Computed values

Interstitial H at the (4,2) single Shockley stacking fault on the (0001) plane of SiC (carborundum) [P6₃mc, #186] (6H polytype, Zhdanov numbers counted towards the Si face, charge +1) was studied in PBEsol on r²SCAN geometries (remark: not checked against measurements), where its segregation energy at the lowest site near the fault centre, negative if bound, from the lower-energy side of the polar fault equals 0.000 eV.
Within PBEsol on r²SCAN geometries, S-site Cl at the (111) ISF in ZnS (zinc monosulfide) [F-43m, #216] (charge +1) (remark: not checked against measurements) is found to have a dopant segregation energy at the site closest to the fault plane, taken from the side of the polar fault with the lower dopant energy, negative values meaning segregation is favored of -0.001 eV and a dopant segregation energy at the most favorable site near the fault, taken from the side of the polar fault with the lower dopant energy, negative values meaning segregation is favored of -0.010 eV.